Within r2SCAN, Co3Ni in P63/mmc is found to have a shortest Co–Co distance of 2.45 Å and a distance between the nearest cobalt and nickel atoms of 2.47 Å.

BaNiCuAl5 in Imm2 was studied in r2SCAN, where its distance between the nearest nickel and aluminum atoms equals 2.28 Å, its distance between the nearest copper and aluminum atoms equals 2.36 Å and its distance between the nearest barium and copper atoms equals 3.38 Å.

Within r²SCAN+rVV10, C12H12N2OS in P2_1, monoclinic is found to have a distance between the nearest hydrogen and nitrogen atoms of 1.02 Å, a distance between the nearest carbon and hydrogen atoms of 1.08 Å, a distance between the nearest carbon and nitrogen atoms of 1.33 Å, a distance between the nearest carbon and oxygen atoms of 1.33 Å, a shortest C–C distance of 1.38 Å and a distance between the nearest carbon and sulfur atoms of 1.67 Å.

Co2ZnGa5 in P4_2/m, tetragonal was studied in r2SCAN, where its distance between the nearest cobalt and gallium atoms equals 2.31 Å and its distance between the nearest cobalt and zinc atoms equals 2.40 Å.

Within r2SCAN, B82-Zr2Al in P6_3/mmc, hexagonal is found to have a distance between the nearest zirconium and aluminum atoms of 2.83 Å and a shortest Zr–Zr distance of 2.97 Å.

RbNaMgP2O7 in Pna2_1, orthorhombic was studied in r2SCAN, where its distance between the nearest phosphorus and oxygen atoms equals 1.50 Å, its distance between the nearest magnesium and oxygen atoms equals 1.95 Å, its distance between the nearest sodium and oxygen atoms equals 2.26 Å and its distance between the nearest rubidium and oxygen atoms equals 2.90 Å.

Within r²SCAN+rVV10, PbLaAgTe3 in P21/m is found to have a shortest Ag–Ag distance of 2.87 Å, a distance between the nearest silver and tellurium atoms of 2.88 Å, a distance between the nearest lead and tellurium atoms of 3.13 Å and a distance between the nearest lanthanum and tellurium atoms of 3.27 Å.

Within r2SCAN, Pd4Pt in I4/m, tetragonal is found to have a shortest Pd–Pd distance of 2.76 Å and a distance between the nearest palladium and platinum atoms of 2.77 Å.